Computed values

Crystal	System	Theory	Perpendicular kinetic energy E_⊥ of GeH₂ at 13.99 fs [eV]	Perpendicular kinetic energy E_⊥ of GeH₂ at 31.59 fs [eV]	Perpendicular kinetic energy E_⊥ of GeH₂ at 51.39 fs [eV]	Perpendicular kinetic energy E_⊥ of GeH₂ at 82.85 fs [eV]	Perpendicular kinetic energy E_⊥ of GeH₂ at 142.75 fs [eV]
Si₀.₅Ge₀.₅(100)-(2×1):H surface (initially one H per dimer atom) with HCl added at a coverage of 0.8 nm⁻²	recoil ejection of GeH2 from the surface, kick along the outward normal to the group GeH2 as a whole, which has 1 Ge-Si and 1 Ge-Ge bonds to the surface and whose Ge lies 1.76 Å below the highest atom, 1.22 nm² cell at 0 K, one trajectory after a recoil of 5.417 eV	r²SCAN molecular dynamics	4.65	2.98	1.52	0.50	0.17